Calculated properties

- Mo(NH2)(PF3) adsorbed on Mo/N-terminated β-Mo2N(001): rev-vdW-DF2 (remark: some starts fell apart, so it may be short-lived) longest intra-adsorbate F-P bond length 1.71 Å, adsorbate Mo–N bond length 2.13 Å, adsorbate N–H bond length 1.02 Å